| crystal | space group | case | method | result |
|---|---|---|---|---|
| MgZnSe2 | Pmc21 | (010) surface, 21.3 Å film | PET-MAD-S 1.6 (machine-learned potential) | surface energy σ 0.53 J/m² |
| SnSrS₂ | P2₁/m | (100) facet, 4.2 Å thick | LDA | E_vac − E_CBM 2.54 eV |
| Ag₃CuY₄Se₈ | P3m1 | - | PBEsol | enthalpy of formation -1.20 eV/atom |
| InZnLaMg | F4̄3m | (110) facet, 12.8 Å thick | HSE06 | calculated bandgap 0.00 eV |